DFT results

compound; system; method; remark; infrared band strength per cell for out-of-plane polarisation [km/mol]
(0001)-oriented β-Si3N4 with 6.0 NH2 and 6.0 NH surface species per nm²; "band of the bend of NH bonded to two Si (mixed with the torsion of NH2 bonded to Si; the 4th highest in wavenumber of 4 such; one mode per cell) at the reacting site before the step N-HfCl3* + NH3 → N-HfCl2(NH2)* + HCl (earlier: HfCl4 binds at N-H and loses Cl as HCl), 1.5 nm² cell"; GGA-PBEsol; not checked against measurements; 0.0